First-principles data

* InAlP$_2$ (space group P$\bar{4}$m2, tetragonal): r²SCAN+rVV10 shear modulus 41 GPa, Young's modulus 106 GPa
* Zr$_6$NiSb$_2$ (space group P$\bar{6}$2m, hexagonal): r²SCAN shear modulus 67 GPa, Young's modulus 170 GPa